Relaxed structures from a DFT study of ZrN (Fm-3m); in shear on (110) along [001]

They can include metastable forms, forms that only their symmetry keeps from distorting, and reference structures, such as a clean host or a free molecule. Many lattices were held, and may come from another functional.

The crystal (ZrN), relaxed in r2SCAN with its shear strain held at 1.4% and its other strains free:
{"group": "C2/m", "cell": {"a": 5.58, "b": 3.243, "c": 3.243, "beta": 124.73}, "sites": [["N", "2d", 0, 0.5, 0.5], ["Zr", "2a", 0, 0, 0]]}

The crystal (ZrN), relaxed in r2SCAN with its shear strain held at 3.5% and its other strains free:
{"group": "C2/m", "cell": {"a": 5.524, "b": 3.243, "c": 3.244, "beta": 123.94}, "sites": [["N", "2d", 0, 0.5, 0.5], ["Zr", "2a", 0, 0, 0]]}

The crystal (ZrN), relaxed in r2SCAN with its shear strain held at 7% and its other strains free:
{"group": "C2/m", "cell": {"a": 5.431, "b": 3.245, "c": 3.249, "beta": 122.63}, "sites": [["N", "2d", 0, 0.5, 0.5], ["Zr", "2a", 0, 0, 0]]}

The crystal (ZrN), relaxed in r2SCAN with its shear strain held at 10.5% and its other strains free:
{"group": "C2/m", "cell": {"a": 5.341, "b": 3.244, "c": 3.259, "beta": 121.36}, "sites": [["N", "2d", 0, 0.5, 0.5], ["Zr", "2a", 0, 0, 0]]}

The crystal (ZrN), relaxed in r2SCAN with its shear strain held at 14% and its other strains free:
{"group": "C2/m", "cell": {"a": 5.251, "b": 3.244, "c": 3.271, "beta": 120.11}, "sites": [["N", "2d", 0, 0.5, 0.5], ["Zr", "2a", 0, 0, 0]]}

The crystal (ZrN), relaxed in r2SCAN with its shear strain held at 17.5% and its other strains free:
{"group": "C2/m", "cell": {"a": 5.162, "b": 3.248, "c": 3.284, "beta": 118.84}, "sites": [["N", "2d", 0, 0.5, 0.5], ["Zr", "2a", 0, 0, 0]]}

The crystal (ZrN), relaxed in r2SCAN with its shear strain held at 21% and its other strains free:
{"group": "C2/m", "cell": {"a": 5.068, "b": 3.257, "c": 3.298, "beta": 117.63}, "sites": [["N", "2d", 0, 0.5, 0.5], ["Zr", "2a", 0, 0, 0]]}

The crystal (ZrN), relaxed in r2SCAN with its shear strain held at 24.5% and its other strains free:
{"group": "C2/m", "cell": {"a": 4.974, "b": 3.268, "c": 3.318, "beta": 116.51}, "sites": [["N", "2d", 0, 0.5, 0.5], ["Zr", "2a", 0, 0, 0]]}

The crystal (ZrN), relaxed in r2SCAN with its shear strain held at 28% and its other strains free:
{"group": "C2/m", "cell": {"a": 4.877, "b": 3.284, "c": 3.34, "beta": 115.46}, "sites": [["N", "2d", 0, 0.5, 0.5], ["Zr", "2a", 0, 0, 0]]}

The crystal (ZrN), relaxed in r2SCAN with its shear strain held at 31.5% and its other strains free:
{"group": "C2/m", "cell": {"a": 4.776, "b": 3.307, "c": 3.364, "beta": 114.47}, "sites": [["N", "2d", 0, 0.5, 0.5], ["Zr", "2a", 0, 0, 0]]}

The crystal (ZrN), relaxed in r2SCAN with its shear strain held at 35% and its other strains free:
{"group": "C2/m", "cell": {"a": 4.669, "b": 3.342, "c": 3.389, "beta": 113.59}, "sites": [["N", "2d", 0, 0.5, 0.5], ["Zr", "2a", 0, 0, 0]]}

The crystal (ZrN), relaxed in r2SCAN with its shear strain held at 38.5% and its other strains free:
{"group": "C2/m", "cell": {"a": 4.557, "b": 3.393, "c": 3.415, "beta": 112.79}, "sites": [["N", "2d", 0, 0.5, 0.5], ["Zr", "2a", 0, 0, 0]]}

The crystal (ZrN), relaxed in r2SCAN with its shear strain held at 43.75% and its other strains free:
{"group": "C2/m", "cell": {"a": 4.377, "b": 3.507, "c": 3.449, "beta": 111.62}, "sites": [["N", "2d", 0, 0.5, 0.5], ["Zr", "2a", 0, 0, 0]]}

The crystal (ZrN), relaxed in r2SCAN with its shear strain held at 42% and its other strains free:
{"group": "C2/m", "cell": {"a": 4.439, "b": 3.464, "c": 3.438, "beta": 111.99}, "sites": [["N", "2d", 0, 0.5, 0.5], ["Zr", "2a", 0, 0, 0]]}

The crystal (ZrN), relaxed in PBEsol with its shear strain held at 1.4% and its other strains free:
{"group": "C2/m", "cell": {"a": 5.54, "b": 3.22, "c": 3.22, "beta": 124.73}, "sites": [["N", "2d", 0, 0.5, 0.5], ["Zr", "2a", 0, 0, 0]]}

The crystal (ZrN), relaxed in PBEsol with its shear strain held at 3.5% and its other strains free:
{"group": "C2/m", "cell": {"a": 5.485, "b": 3.22, "c": 3.221, "beta": 123.93}, "sites": [["N", "2d", 0, 0.5, 0.5], ["Zr", "2a", 0, 0, 0]]}

The crystal (ZrN), relaxed in PBEsol with its shear strain held at 7% and its other strains free:
{"group": "C2/m", "cell": {"a": 5.393, "b": 3.222, "c": 3.225, "beta": 122.62}, "sites": [["N", "2d", 0, 0.5, 0.5], ["Zr", "2a", 0, 0, 0]]}

The crystal (ZrN), relaxed in PBEsol with its shear strain held at 10.5% and its other strains free:
{"group": "C2/m", "cell": {"a": 5.303, "b": 3.221, "c": 3.234, "beta": 121.34}, "sites": [["N", "2d", 0, 0.5, 0.5], ["Zr", "2a", 0, 0, 0]]}

The crystal (ZrN), relaxed in PBEsol with its shear strain held at 14% and its other strains free:
{"group": "C2/m", "cell": {"a": 5.214, "b": 3.222, "c": 3.245, "beta": 120.06}, "sites": [["N", "2d", 0, 0.5, 0.5], ["Zr", "2a", 0, 0, 0]]}

The crystal (ZrN), relaxed in PBEsol with its shear strain held at 17.5% and its other strains free:
{"group": "C2/m", "cell": {"a": 5.125, "b": 3.226, "c": 3.257, "beta": 118.8}, "sites": [["N", "2d", 0, 0.5, 0.5], ["Zr", "2a", 0, 0, 0]]}

The crystal (ZrN), relaxed in PBEsol with its shear strain held at 21% and its other strains free:
{"group": "C2/m", "cell": {"a": 5.035, "b": 3.231, "c": 3.272, "beta": 117.57}, "sites": [["N", "2d", 0, 0.5, 0.5], ["Zr", "2a", 0, 0, 0]]}

The crystal (ZrN), relaxed in PBEsol with its shear strain held at 24.5% and its other strains free:
{"group": "C2/m", "cell": {"a": 4.94, "b": 3.243, "c": 3.288, "beta": 116.38}, "sites": [["N", "2d", 0, 0.5, 0.5], ["Zr", "2a", 0, 0, 0]]}

The crystal (ZrN), relaxed in PBEsol with its shear strain held at 28% and its other strains free:
{"group": "C2/m", "cell": {"a": 4.845, "b": 3.257, "c": 3.309, "beta": 115.28}, "sites": [["N", "2d", 0, 0.5, 0.5], ["Zr", "2a", 0, 0, 0]]}

The crystal (ZrN), relaxed in PBEsol with its shear strain held at 31.5% and its other strains free:
{"group": "C2/m", "cell": {"a": 4.747, "b": 3.278, "c": 3.33, "beta": 114.2}, "sites": [["N", "2d", 0, 0.5, 0.5], ["Zr", "2a", 0, 0, 0]]}

The crystal (ZrN), relaxed in PBEsol with its shear strain held at 35% and its other strains free:
{"group": "C2/m", "cell": {"a": 4.644, "b": 3.308, "c": 3.35, "beta": 113.15}, "sites": [["N", "2d", 0, 0.5, 0.5], ["Zr", "2a", 0, 0, 0]]}

The crystal (ZrN), relaxed in PBEsol with its shear strain held at 38.5% and its other strains free:
{"group": "C2/m", "cell": {"a": 4.534, "b": 3.352, "c": 3.368, "beta": 112.09}, "sites": [["N", "2d", 0, 0.5, 0.5], ["Zr", "2a", 0, 0, 0]]}

The crystal (ZrN), relaxed in PBEsol with its shear strain held at 43.75% and its other strains free:
{"group": "C2/m", "cell": {"a": 4.328, "b": 3.478, "c": 3.304, "beta": 108.44}, "sites": [["N", "2d", 0, 0.5, 0.5], ["Zr", "2a", 0, 0, 0]]}

The crystal (ZrN), relaxed in PBEsol with its shear strain held at 42.87% and its other strains free:
{"group": "C2/m", "cell": {"a": 4.378, "b": 3.441, "c": 3.358, "beta": 110.1}, "sites": [["N", "2d", 0, 0.5, 0.5], ["Zr", "2a", 0, 0, 0]]}

The crystal (ZrN), relaxed in PBEsol with its shear strain held at 42% and its other strains free:
{"group": "C2/m", "cell": {"a": 4.409, "b": 3.42, "c": 3.359, "beta": 110.48}, "sites": [["N", "2d", 0, 0.5, 0.5], ["Zr", "2a", 0, 0, 0]]}

The crystal (ZrN), relaxed in PBEsol with its shear strain held at 40.86% and its other strains free:
{"group": "C2/m", "cell": {"a": 4.453, "b": 3.394, "c": 3.37, "beta": 111.18}, "sites": [["N", "2d", 0, 0.5, 0.5], ["Zr", "2a", 0, 0, 0]]}

The crystal (ZrN), relaxed in RPBE with its shear strain held at 1.4% and its other strains free:
{"group": "C2/m", "cell": {"a": 5.62, "b": 3.266, "c": 3.266, "beta": 124.73}, "sites": [["N", "2d", 0, 0.5, 0.5], ["Zr", "2a", 0, 0, 0]]}

The crystal (ZrN), relaxed in RPBE with its shear strain held at 3.5% and its other strains free:
{"group": "C2/m", "cell": {"a": 5.563, "b": 3.267, "c": 3.267, "beta": 123.93}, "sites": [["N", "2d", 0, 0.5, 0.5], ["Zr", "2a", 0, 0, 0]]}

The crystal (ZrN), relaxed in RPBE with its shear strain held at 7% and its other strains free:
{"group": "C2/m", "cell": {"a": 5.471, "b": 3.268, "c": 3.273, "beta": 122.63}, "sites": [["N", "2d", 0, 0.5, 0.5], ["Zr", "2a", 0, 0, 0]]}

The crystal (ZrN), relaxed in RPBE with its shear strain held at 10.5% and its other strains free:
{"group": "C2/m", "cell": {"a": 5.38, "b": 3.267, "c": 3.283, "beta": 121.37}, "sites": [["N", "2d", 0, 0.5, 0.5], ["Zr", "2a", 0, 0, 0]]}

The crystal (ZrN), relaxed in RPBE with its shear strain held at 14% and its other strains free:
{"group": "C2/m", "cell": {"a": 5.291, "b": 3.268, "c": 3.296, "beta": 120.11}, "sites": [["N", "2d", 0, 0.5, 0.5], ["Zr", "2a", 0, 0, 0]]}

The crystal (ZrN), relaxed in RPBE with its shear strain held at 17.5% and its other strains free:
{"group": "C2/m", "cell": {"a": 5.201, "b": 3.271, "c": 3.31, "beta": 118.87}, "sites": [["N", "2d", 0, 0.5, 0.5], ["Zr", "2a", 0, 0, 0]]}

The crystal (ZrN), relaxed in RPBE with its shear strain held at 21% and its other strains free:
{"group": "C2/m", "cell": {"a": 5.109, "b": 3.279, "c": 3.327, "beta": 117.69}, "sites": [["N", "2d", 0, 0.5, 0.5], ["Zr", "2a", 0, 0, 0]]}

The crystal (ZrN), relaxed in RPBE with its shear strain held at 24.5% and its other strains free:
{"group": "C2/m", "cell": {"a": 5.015, "b": 3.29, "c": 3.348, "beta": 116.58}, "sites": [["N", "2d", 0, 0.5, 0.5], ["Zr", "2a", 0, 0, 0]]}

The crystal (ZrN), relaxed in RPBE with its shear strain held at 28% and its other strains free:
{"group": "C2/m", "cell": {"a": 4.919, "b": 3.307, "c": 3.373, "beta": 115.58}, "sites": [["N", "2d", 0, 0.5, 0.5], ["Zr", "2a", 0, 0, 0]]}

The crystal (ZrN), relaxed in RPBE with its shear strain held at 31.5% and its other strains free:
{"group": "C2/m", "cell": {"a": 4.819, "b": 3.331, "c": 3.402, "beta": 114.68}, "sites": [["N", "2d", 0, 0.5, 0.5], ["Zr", "2a", 0, 0, 0]]}

The crystal (ZrN), relaxed in RPBE with its shear strain held at 35% and its other strains free:
{"group": "C2/m", "cell": {"a": 4.713, "b": 3.368, "c": 3.434, "beta": 113.95}, "sites": [["N", "2d", 0, 0.5, 0.5], ["Zr", "2a", 0, 0, 0]]}

The crystal (ZrN), relaxed in RPBE with its shear strain held at 38.5% and its other strains free:
{"group": "C2/m", "cell": {"a": 4.604, "b": 3.422, "c": 3.472, "beta": 113.44}, "sites": [["N", "2d", 0, 0.5, 0.5], ["Zr", "2a", 0, 0, 0]]}

The crystal (ZrN), relaxed in RPBE with its shear strain held at 42% and its other strains free:
{"group": "C2/m", "cell": {"a": 4.52, "b": 3.498, "c": 3.589, "beta": 114.72}, "sites": [["N", "2d", 0, 0.5, 0.5], ["Zr", "2a", 0, 0, 0]]}

The crystal (ZrN), relaxed in RPBE with its shear strain held at 45.5% and its other strains free:
{"group": "C2/m", "cell": {"a": 4.493, "b": 3.546, "c": 3.757, "beta": 116.89}, "sites": [["N", "2d", 0, 0.5, 0.5], ["Zr", "2a", 0, 0, 0]]}

The crystal (ZrN), relaxed in RPBE with its shear strain held at 40.25% and its other strains free:
{"group": "C2/m", "cell": {"a": 4.554, "b": 3.455, "c": 3.509, "beta": 113.61}, "sites": [["N", "2d", 0, 0.5, 0.5], ["Zr", "2a", 0, 0, 0]]}
